Calculated properties

| Crystal | Symmetry | Theory | Result |
|---|---|---|---|
| AcPdGa | P6̄m2 | DFT (r2SCAN) | C_abs/V of a small sphere in water (400–700 nm) 31 μm²/μm³; C_abs/V of a small sphere in water (700–1350 nm) 4.6 μm²/μm³ |
| RbMnZrF₇ | Cmcm | r²SCAN+U | electron effective mass along the b axis 11 m_e; electron m* (∥ c) 18 m_e; electron effective mass along a 26 m_e |
| Ba₂CeBe₂P₄ | C2/m | DFT (r2SCAN) | V/N 23.1 Å³/atom |
| C₄H₁₀CdN₆OS₂ | P2/c | r²SCAN+rVV10 | ratio of bulk modulus to shear modulus 2.49; longitudinal acoustic velocity 3.63 km s⁻¹; shear wave velocity 1.85 km s⁻¹; Debye velocity 2.08 km s⁻¹; Debye temp. 277 K; minimum lattice contribution to the thermal conductivity 0.82 W/(m·K) |